Computed values

Within HSE06, an O vacancy in amorphous Ga-Sn oxide (Ga:Sn = 1:1) (mean over 5 sites with 1 Ga + 2 Sn around the O site) (remark: a learned potential made the glass; probably too shallow; leaves out levels buried in the valence band; some of its traps are shallow in r2SCAN, and may ionise in a larger cell) is found to have an occupied Kohn–Sham defect level relative to the CBM, q = 0 of -1.85 eV. Within DD-PBE0, H_i in a-SnO$_{2}$ (site average) (remark: a learned potential made the glass; not checked against measurements; leaves out levels buried in the valence band, so may be too shallow; some of its traps are shallow in r2SCAN, and may ionise in a larger cell) is found to have a filled Kohn-Sham defect level relative to the conduction band minimum, charge -1, as a hydroxyl beside two trapped electrons of -1.64 eV.